formula & symmetry & case & method & remark & result \\
\hline
Al3PdZr2 & R-3m & - & PET-OMat-S (machine-learned potential) & - & V/N 17.5 Å³ per atom \\
RuGe & R-3m & - & r2SCAN & - & ΔE_f 0.20 eV atom⁻¹ \\
RuSrCs2O6 & Fm-3m & - & LDA & - & ΔE_f -1.84 eV atom⁻¹ \\
hydrogen & P63/mmc & - & PET-MAD-S 1.6+D3(BJ) (machine-learned potential) & doubtful: it relaxed to a cell whose proportions differ from the given one's by over 8% & V/N 13.2 Å³ per atom \\
rhombohedral lanthanum ferrite & - & +2.4% biaxial strain parallel to (0001), zero out-of-plane strain & PBEsol & - & theoretical energy band gap 0.00 eV \\
ScGe2 & Cmcm & - & r2SCAN & - & a-axis lattice constant 3.874 Å; cell length b 15.03 Å; lattice constant c 3.788 Å; ρ_calc 5.729 g/cm^3; mean NN distance 2.681 Å; shortest center-to-vertex distance in the Sc coordination polyhedron 2.799 Å \\
GaIn2NaBr4 & P2/m & - & PBEsol & without LO-TO splitting & ω_max(Γ) 137 1/cm \\
SrZnSi2N4 & I-4 & - & PET-MAD-S 1.6 (machine-learned potential) & - & B_0 156 GPa \\
NaCaLuH6 & P-6 & at 10 GPa & r2SCAN+rVV10 & - & V/N 9.2 Å³ per atom \\
NbTiP2 & R3m & - & optPBE-vdW & - & ΔE_f -1.01 eV atom⁻¹ \\
Rb2Na2SSe & P4mm & - & PBEsol & - & average high-frequency dielectric constant 4.087; mean long-wavelength refractive index 2.022 \\
Sn2PdCu5 & I4/mmm & - & PBEsol & - & ρ_calc 9.669 g/cm^3; mean NN distance 2.715 Å; a-axis lattice constant 5.449 Å; lattice constant c 7.654 Å; mean separation ⟨d⟩ between palladium and its 12 closest neighbors 2.718 Å; mean separation ⟨d⟩ between copper and its 12 closest neighbors 2.718 Å \\